SiO2 on Si(001) (model 2), Si dangling bond (backed by three Si, a model of the Pb1 centre) near the interface, 1.1 Å into the Si from interface 2, total charge 0, reaction: Si• + HF → Si-F + H | HSE06 (remark: one path at one site in one model; the released atom ends up bonded, not free; an end point may not be fully relaxed; not checked against measurements) | energy of the initial state relative to the neutral dangling bond alone and HF in the gas 0.05 eV | energy of the transition state relative to the neutral dangling bond alone and HF in the gas 1.37 eV